First-principles data

Crystal  Symmetry  Case  Method  Work function Φ [eV]
ThSiSe  I4/mmm  (103) surface, ending in Se over Th  r2SCAN  3.9
Ho₂NiSn₆(110) slab  Cmmm  terminated by Sn over Ho  r2SCAN  4.1
ScSe₅(021) slab  Cmcm  terminated by half a plane of Se over Se  r2SCAN+rVV10  5.1
UCo₄B(101̄2) slab  P6/mmm  terminated by Co over CoB  r2SCAN  4.2
MnSn₂(110) slab  I4/mcm  terminated by Sn over 2 Mn  r2SCAN  4.2
W6Fe7  R-3m  (0001) surface, ending in 3 Fe over W  r2SCAN  4.9
HoMo6Se8  R-3  (01-12) surface, ending in Se over Se and Mo  r2SCAN  5.1
YPd2Sb  Fm-3m  (100) surface, ending in YSb over 2 Pd  r2SCAN  2.8